Q: What does rev-vdW-DF2 give for the band of the C-C stretch of CH3 bonded to C (mixed with the symmetric N-C stretch of CH2 bonded to C and N; rock of CH3 bonded to C; the higher in wavenumber of 2 such; 5 modes per cell) at the reacting site after the step O-H* + Hf(NEt2)4 → O-Hf(NEt2)3* + HNEt2 on α-cristobalite SiO2(101) slab bearing 4.9 single silanols (≡Si-OH) per square nanometer of surface (cell area 1.6 nm²) (remark: not checked against measurements; the product may have lower forms)?
A: The per-cell infrared absorption intensity for light polarized normal to the surface is 300 km/mol.